compound & space group & case & theory & D(E) averaged from about 0.4 eV below to about 0.4 eV above E$_F$ [states/eV per atom] \\
\hline
Hf2Ti2GeSi7 & C2 & neutral Si vacancy (next to 3 Hf, 5 Si and 2 Ti), 24-atom cell & PBEsol & 0.468 \\
orthorhombic Y$_2$Pd$_6$PS$_7$ & I222, no. 23 & middle one of the dopant pairs & PBEsol & 0.254 \\